DFT results

DD-r2SCAN gives Nb on Si's site in beta-Si3N4 (P63/m) (in its lowest form at each charge) (remark: not checked against measurements) a transition level ε(0/-) measured from the VBM of 4.44 eV, a pressure coefficient of the (0/-1) transition level relative to the valence band maximum of 9 meV/GPa and a linear pressure coefficient of E_CBM − ε(0/-1) of 5 meV/GPa. a mean-field microkinetic model on RPBE//rev-vdW-DF2 (worse than guessing on published processes) predicts that thermal atomic layer deposition of Mo on Mo(111) using Mo((CH3)3CN)2(N(CH3)2)2 followed by N2H4 (doses: 10 Pa for 2 s then 100 Pa for 10 s, with 5 s purges) (remark: this model missed its lab check; the model has no sink for the precursor's carbon, so any that stays limits growth; saturation is unsure, as dense layers rebuild the surface; no growth of Mo; that may be false, as this functional puts deposition too far uphill) has a net growth per cycle (GPC) of Mo at 200 °C of 0.00 atoms/nm², a net growth per cycle (GPC) of Mo at 300 °C of 0.00 atoms/nm² and a net growth per cycle (GPC) of Mo at 400 °C of 0.00 atoms/nm². r2SCAN+rVV10 predicts that wurtzite Al0.83Sc0.17N containing 2.08 at.% lutetium relative to total cations (zero stress, one Al39Sc8LuN48 special quasirandom structure (SQS)) has a mean Born effective charge of Al, ⊥ c of 2.59 e, a mean c-axis Born effective charge of Al of 2.73 e, a mean Born effective charge of Lu, ⊥ c of 2.82 e, a mean c-axis Born effective charge of Lu of 2.93 e, a mean Born effective charge of Sc, ⊥ c of 2.97 e and a mean c-axis Born effective charge of Sc of 3.20 e. HSE06 gives interstitial Ta in α-Ga2O3 (R-3c) (with the pure elements as reservoirs) (remark: a lower state may be missing; an unsure finite-size correction; a hybrid suits this metal reservoir poorly; not checked against measurements) a defect formation enthalpy with the Fermi energy at midgap of -1.67 eV, a q minimizing the formation energy E_f(q) at E_F = E_g/2 above the VBM of 5 e and a formation energy at the VBM for charge state +5 of -13.27 eV. r2SCAN+rVV10//rev-vdW-DF2 predicts that the reaction Mo((CH3)3CNH)(NH2)* → Mo((CH3)3CNH)(NH)* + H* on Mo/N-terminated β-Mo2N(001) (remark: this method puts whole depositions too far uphill; the program warned about an electronic state) has a reaction energy relative to isolated adsorbed species, without coadsorbate interactions of -0.06 eV. HSE06 gives the Bi–vacancy pair in germanium (net magnetization 2 μB (q = -1), 1 μB (q = -2)) (remark: the spin is unsure; depends on the cell's size) a transition level ε(-/2-) measured from the VBM of 0.38 eV and a transition level ε(-/2-) measured down from the CBM of 0.42 eV. HSE06 on r2SCAN geometries predicts that an O atom (bonded to 1 In and 2 Ga; to 1 In, 2 Ga and 1 Zn without the defect; 1.90 Å from the defect) at interstitial H (charge +1; as a hydroxyl; nearest metals Ga at 2.4 Å, In at 2.6 Å, In at 2.7 Å, In at 2.9 Å and In at 3.0 Å) in amorphous multicomponent oxide with In, Ga and Zn cations in a mole ratio of 1:2:1 (remark: such values missed their lab check; a learned potential made the glass; the sign means little, as η is near 1) has a ¹⁷O quadrupolar coupling constant C_Q of 4.04 MHz. PBEsol at r2SCAN's lattice predicts that Si on the C site in 4H-carborundum (4H polytype, charge +1, nearly C3v symmetry, local vibrational mode: the only one, in a phonon gap) (remark: its lab check passed, but had no case like this; may depend on the cell's size and k-points) has a vibrational frequency in the harmonic approximation of 649 cm⁻¹. vdW-DF2 predicts that methanol on clean Ta(110) (molecular adsorption, coverage 0.81 nm⁻²) (remark: the same calculation in r2SCAN+rVV10 missed its lab check; at best metastable, as a reacted form is lower in r2SCAN+rVV10) has a ΔE_ads (negative means binding) of -0.67 eV. B2GP-PLYP-D3(BJ)//ωB97X-D3(BJ) gives the gas-phase dissociation TeMe(NHMe) → TeMe + NHMe (remark: not checked against measurements) a bond dissociation energy (BDE) at 0 K of 1.92 eV. scalar-relativistic r2SCAN gives the phosphorus–arsenic neutral-atom pair in isolation (different orbitals for different spins, lowest state found) a net unpaired electron count at an internuclear distance of 1.1 Å of 0.00, a net unpaired electron count at an internuclear distance of 1.2 Å of 0.00, a net unpaired electron count at an internuclear distance of 1.3 Å of 0.00, a net unpaired electron count at an internuclear distance of 1.4 Å of 0.00, a net unpaired electron count at an internuclear distance of 1.5 Å of 0.00 and a net unpaired electron count at an internuclear distance of 1.6 Å of 0.00. r2SCAN+rVV10 gives the reaction P-O + H2O → P-OH + H-O of one molecule with one P-O bond in B/P co-doped amorphous silica (3 B and 2 P per 14 Si, Si28B6P4O75 supercell) (one representative bond, r = 1.56 Å, attacked atom P (neighbors O ×4), leaving atom O (neighbors P ×1, Si ×1, bond angle 147°)) (remark: this method missed its lab check on reaction energies; the glass is a bond-switching model) a ΔG_rxn (25 °C, each gas at 1 bar) of 0.03 eV, a ΔG_rxn (400 °C, each gas at 1 bar) of 0.66 eV and a ΔG_rxn (900 °C, each gas at 1 bar) of 1.48 eV.